compound, case, method, remark, result
a free-standing (001) film of 12 cation layers cut from polar orthorhombic (Pca21) Hf0.5Zr0.5O2, "polar axis c, Hf and Zr in alternate planes, 1×2 cell, with 1 × (O²⁻ added on the positive face and O²⁻ taken off on the negative face) per 53 Å² cell", one-shot HSE06 on r2SCAN+rVV10 orbitals and geometries, not checked against measurements; the k-mesh can miss a band edge, ionisation energy (polarization's positive face) 8.19 eV; ionisation energy (polarization's negative face) 8.36 eV; electron affinity (polarization's positive face) 3.16 eV; electron affinity (polarization's negative face) 3.34 eV; calculated band gap (counting any surface states) 5.0 eV
a free-standing (-111) film of 5 cation layers cut from monoclinic (P21/c) HfO2, with 1 NH3 taken up on each face per 44 Å² cell, one-shot HSE06 on r2SCAN+rVV10 orbitals and geometries, this method missed its lab check; sensitive to the arrangement of H; the k-mesh can miss a band edge, "ionisation energy (from the bulk band edge, mean of both faces) 6.42 eV"